DFT results

vysotskite (PdS) [P42/m]; HSE06 with spin-orbit coupling; calculated energy gap: 0.9 eV [experimental value: band gap = 1.6 eV]
Cr2 Si6 V1 [C222, orthorhombic]; r²SCAN; calculated energy gap: 0.0 eV
MgAl2Te4 [I-4]; HSE06; calculated energy gap: 3.0 eV
La24 O60 Ti11 Zr1 [Pm, monoclinic]; r²SCAN; calculated energy gap: 3.9 eV
Bi7WSi8O28 [P1]; HSE06; calculated energy gap: 2.1 eV
Cd1 Cu8 O24 Sr15 [C2, monoclinic]; r²SCAN+U; calculated energy gap: 1.6 eV
Cd4ZnS5 [R3m]; DD-RSH-CAM with spin-orbit coupling; calculated energy gap: 2.8 eV
Ga3AsTeSe2 [Cm]; G0W0 with spin-orbit coupling; calculated energy gap: 1.1 eV
Hf1 N3 Ta1 [Pnma, orthorhombic]; HSE06; calculated energy gap: 0.5 eV
Ge8Te7S [P-1]; HSE06; calculated energy gap: 0.8 eV
O2 Rb1 Tb1 [R-3m, rhombohedral]; r²SCAN (remark: 4f levels left out); calculated energy gap: 4.1 eV
Sr2B2O5 [P21/c]; HSE06; calculated energy gap: 6.1 eV